Simulation summary

Pt2S3Se (space group P2/m) was studied in HSE06+D3, where its average interlayer distance d equals 5.229 Å.
GaCl (space group C2/m) was studied in r2SCAN+D3(BJ), where its average interlayer distance d equals 5.385 Å.